Calculated properties

According to GGA-PBEsol, orthorhombic CoPt₃Cu₂ in Pmm2 has a formation energy per atom of 0.00 eV per atom.
According to HSEsol, the (010) orthorhombic InGaAl₃Sb₅ surface in Imm2 (6.6 Å film) has a theoretical bandgap of 0.46 eV.